compound, space group, functional, volume [Å³/atom]
Hf2B, "C2/m, no. 12", r2SCAN, 16.1
PtIn2Se5, "P-3m1, no. 164", r2SCAN+rVV10, 23.4
Ir4Si3, "R-3m, no. 166", r2SCAN, 14.3
Nb2HgZn2Al2Si2, "Cmcm, no. 63", r2SCAN, 16.2
ordered Mg0.25Zn0.75Se, "P-43m, no. 215", r2SCAN, 23.6
PtRh2Se5, "C2/c, no. 15", r2SCAN+rVV10, 19.0
TlSe-type In0.5Ga0.5Te, "I4/mcm, no. 140", r2SCAN+rVV10, 29.8
ordered Sc0.25Al0.75N, "Cm, no. 8", r2SCAN, 11.3